Simulation summary

r2SCAN+rVV10 run on monoclinic GeO2 (P2_1/c), (001) surface plane, d_slab = 7.0 Å finished: electron affinity = 5.15 eV
HSEsol run on Ge5 Si1 (P-62m), (10-10) surface plane, hydrogen-terminated film, 11.9 Å thick finished: electron affinity = 3.31 eV
r2SCAN+rVV10 run on KN3 (R-3m), (11-20) surface, 4.1 Å film finished: electron affinity = 0.75 eV
PBEsol run on ordered Cd0.75Zn0.25S0.75Te0.25 (R3m), (11-20) surface plane, d_slab = 4.1 Å finished: electron affinity = 4.60 eV